Computed values

Ca<sub>6</sub>Ba (space group R-3) was studied in AM05, where its E<sub>form</sub> equals 0.02 eV atom⁻¹.

Hg substituting for Al in In3AlPAs3 (space group Pmm2) (1 in 4) was studied in SG4, where its substitution energy E<sub>sub</sub> equals 1.54 eV.

Al<sub>3</sub>PAs<sub>2</sub> (space group I-4m2) was studied in DFT (r2SCAN), where its calculated largest gap near E<sub>F</sub> equals 1.793 eV and its calculated E<sub>LUMO</sub> − E<sub>HOMO</sub> equals 1.793 eV.

A sheet of SnPt2O6 (space group C2/m) (2 layers) was studied in r2SCAN+D3(BJ)-ATM, where its hole conductivity effective mass (directional harmonic mean) equals 2.091 mₑ.

Within PET-OMat-S (machine-learned potential), a neutral I vacancy (site 2 of 2) in a sheet of ZrI2 (36-atom cell, I-rich) is found to have a formation enthalpy of 2.79 eV.

GaNi<sub>4</sub>Zr<sub>2</sub>Sb (space group P-3m1) was studied in DFT-PBEsol, where its cell volume per atom equals 14.9 A^3/atom.

A (101) slab of Fe<sub>4</sub>Mo (space group I4/m) (7.9 Å film) was studied in DFT-PBEsol, where its vacuum work function equals 4.36 eV.

A Mo-on-Cr substitution in Cr<sub>2</sub>Ti (space group Fd-3m) (1 in 16) was studied in TM, where its substitution energy E<sub>sub</sub> equals 0.34 eV.